{"formula": "C_O accompanied by added F near the interface of an a-SiO₂ layer on a-InGaZnO₄ (model #2)", "case": "distance from interface 1 into the amorphous InGaZnO₄: 6.6 Å", "xc": "TASK", "remark": "one site in one model; includes a wider rearrangement of the stack; an unsure charge correction; the same calculation in HSE06 missed its lab check", "defect level (+5/+3) above EV of a-InGaZnO₄ [eV]": 1.45}